Simulation summary

Mo2AlC MAX phase (P63/mmc) | DFT-PBEsol | formation energy from the elements -0.21 eV/atom
InRuO$_{4}$ (P2/c) | DFT-r2SCAN | elastic shear modulus 75 GPa | Young's modulus E 199 GPa
V5Se4S4 (C2/m) | r2SCAN+rVV10 | density ρ 4.85 g/cm³ | decomposition energy (negative if stable) 6 meV atom⁻¹ | E$_{coh}$ per atom 4.78 eV/atom
MgAgSb (F-43m), (100) surface | DFT-r2SCAN | surface energy σ 0.65 J/m^2
Hf9W4Se (P63/mmc) | DFT-r2SCAN | formation energy from the elements -0.27 eV/atom
Mg$_{3}$Nb$_{6}$O$_{11}$ (P$\bar{3}$m1), gap: G0W0, wavelength: 589, thickness: 500 | G0W0 from r2SCAN (with r2SCAN's spin-orbit coupling added) | computed fundamental gap including spin–orbit effects 1.17 eV | computed difference between the minimum direct and fundamental band gaps including spin–orbit coupling 0.48 eV
LiCa$_{7}$Pt$_{24}$O$_{48}$ (Cmmm) | DFT-r2SCAN | largest atomic magnetic moment 0.08 Bohr magnetons | spontaneous magnetization 0.01 T | absolute spin polarisation at the Fermi level 11 %
zincblende PtN | DFT-r2SCAN | formation energy from the elements 1.16 eV/atom
Ti$_{8}$N$_{7}$ (Fm$\bar{3}$m) | DFT-r2SCAN | magnetization M 0.00 μB per atom
Sr$_{2}$(CN$_{2}$)Cl$_{2}$ (C2/m) | evGW0 | computed band gap 6.88 eV
spinel Lu$_{2}$CdS$_{4}$ | DFT-r2SCAN | formation energy of the most stable exchange antisite pair 1.32 eV
Co$_{6}$GeSi (P4/mmm), dilute limit of Os doping | DFT-r2SCAN | volume change per Os solute atom 6.1 Å^3
Y$_{3}$Si$_{6}$N$_{11}$ (P4bm), chlorine interstitial | r2SCAN, against HSE06's band edges | donor ionization energy ΔE$_{D}$ from the conduction band edge 3.53 eV | energy of the defect's acceptor level (E$_{VBM}$ = 0) 0.96 eV | ionisation energy of the defect's deepest level with respect to the closer band edge 0.96 eV
KAl(SO$_{4}$)$_{2}$ (P$\bar{3}$m1) | DFT-r2SCAN | formation energy from the elements -2.02 eV/atom
Zr$_{4}$NiP (P4/mcc) | DFT-PBEsol | magnetization M 0.00 μB per atom
Sc2ZrN3 (P2/m) | r2SCAN+rVV10 | computed band gap 0.00 eV